Simulation summary

Q: What does r2SCAN+rVV10 give for the reaction H(g) → H(surface) on initially bare 4H-SiC(11-20) after adsorption of 11.2 H per nm² (lateral cell area of 1.07 nm²) (remark: this method missed its lab check on metals)?
A: The mean reaction energy (from zero up to this coverage) is -3.63 eV.

Q: What does DFT (r2SCAN) give for silicon substituting for hafnium near the interface of amorphous HfO2 on amorphous In3GaZn2O8 (a-In3GaZn2O8 side, 0.2 Å from interface 1, site with 6 O nearest neighbors) (remark: one site in one model; one charge is only metastable; the glass itself may hold the carrier; includes a wider rearrangement of the stack; the same calculation in HSE06 missed its lab check)?
A: The transition level above valence band of amorphous In3GaZn2O8 (+1/0) is -0.40 eV.

Task: estimate the r2SCAN ΔSCF on r2SCAN+rVV10 geometries result for a Cr atom (in C4CrO4; bonded to 4 C, and to 3 Ir of the surface) of reacted Cr(CO)6 (split into C4CrO4 (on Ir), CO2 (with O from the slab, with no bond to the surface) and CO (on Ir)) on Ir(111) with a quarter monolayer of O adsorbed at fcc hollows in a (2×2) pattern (coverage 0.98 × 10¹⁴ cm⁻²) (remark: not checked against measurements; other products may be lower; less sure for a transition metal in a compound).
Answer: core-level Cr 2p3/2 binding-energy shift (relative to Cr bonded to 6 C in gaseous Cr(CO)6, after adding the adsorbate-free surface's work function) -1.89 eV, initial-state part of the Cr 2p3/2 shift (relative to Cr bonded to 6 C in gaseous Cr(CO)6, after adding the adsorbate-free surface's work function) 0.69 eV and final-state (screening) part of the Cr 2p3/2 shift (relative to Cr bonded to 6 C in gaseous Cr(CO)6, after adding the adsorbate-free surface's work function) -2.58 eV

Task: estimate the RPBE on r2SCAN geometries result for a Nb-for-Rh substitution in RhAl (Pm-3m) (chemical potentials bounded by the elemental phases or spontaneous vacancy formation, competing compounds not considered) (remark: not checked against measurements).
Answer: solution energy (Rh-rich, Nb from bulk Nb) 2.52 eV and solution energy (Al-rich, Nb from bulk Nb) 0.94 eV